Crystal & Symmetry & System & Theory & Remark & E_vac − E_VBM [eV] \\
\hline
IrCuS2(100) slab & No. 10 & 17.7 Å film & MVS & - & 3.80 \\
YTaN2O & Pnma & (001) surface, 11.0 Å film & r2SCAN & - & 5.12 \\
CrAsTe & P213 & (001) surface, 6.3 Å film & HISS & doubtful: the k-points may have missed a band edge, or a crossing of bands & 5.53 \\
BaHOBr(010) slab & No. 62 & 6.5 Å film & HSE06 & - & 6.56 \\
silver thioarsenate (Ag3AsS4) & No. 31 & (100) surface plane, 15.5 Å film & LDA & - & 5.96 \\
red lead (Pb3O4) & No. 55 & (100) surface plane, 6.8 Å film & PBEsol & - & 6.24 \\
CaSb & P63/mmc & (10-10) surface, 16.4 Å film & HISS & - & 3.15 \\
BiSrF5(110) slab & No. 15 & 8.4 Å film & PBEsol & - & 7.00 \\